Simulation summary

When the (110) orthorhombic Pd-Ni compound PdNi3 surface (No. 47) (4.1 Å thin film) is calculated with LDA, the net magnetization is 0.60 Bohr magnetons per atom.
We ran PET-OMAD-S (machine-learned potential) on tetragonal Si5Ge2C (No. 111) and found that its modulus of rigidity (Hill average) is 49.73 GPa, its Hill Young's modulus EH is 128.3 GPa, its excess enthalpy over a mechanical mixture of P-43m Si5Ge3 and P-43m Si5C3 is 105.2 meV/atom, its Poisson's ratio (Voigt–Reuss–Hill average) is 0.290, its HV (empirical estimate) is 7.510 GPa and its polycrystalline longitudinal sound velocity is 6.927 km s⁻¹.
We ran LDA on a 2D sheet of Bi2Te2Se and found that its electron affinity χ is 4.94 eV.
We ran r2SCAN on the point defect As_N (site 1 of 4) in rhombohedral Ga2InN3 (gallium indium nitride) (No. 146) (on 1 of 12 sublattice sites) and found that its substitutional energy is 1.39 eV.
When monoclinic AlGa3N2AsP (No. 8) is calculated with PBEsol (remark: doubtful), the near-Fermi-level density of states (DOS, window half-width ≈ 0.4 eV) is 0.088 states/eV per atom.
We ran PBE on the (010) surface plane of monoclinic Cs2HfS3 (cesium hafnium sulfide) (No. 11) (7.7 Å thin film) and found that its valence band maximum below the vacuum level is 4.29 eV.
When monoclinic GeSn2N4 (No. 6) is calculated with PBE, the unit-cell edge length a is 8.575 Å, the cell length b is 3.342 Å and the cell parameter along the c axis is 8.615 Å.
When the (111) cubic Lu-Ga compound LuGa3 surface (No. 221) (7.3 Å thin film) is calculated with PBE, the near-Fermi-level density of states (DOS, window half-width ≈ 0.2 eV) is 0.526 states/eV per atom.